Simulation summary

compound; symmetry; functional; cell volume per atom [Å^3/atom]
orthorhombic Ni4AuCuSn2; #38; SevenNet-l3i5 (machine-learned potential); 14